Calculated properties

The neutral Se vacancy (V_Se) in chromium selenide bromide (No. 156) (pure-element reservoirs, 27-atom supercell) was studied in PET-OMat-S (machine-learned potential) (remark: doubtful: it includes the strain energy of another functional's geometry), where its defect formation enthalpy ΔH_f equals 2.47 eV. Within PET-OMat-S (machine-learned potential), the neutral H interstitial (H_i) in Zn13Al2 (No. 166) (30-atom supercell, Al-rich conditions) is found to have a defect formation enthalpy ΔH_f of 1.36 eV.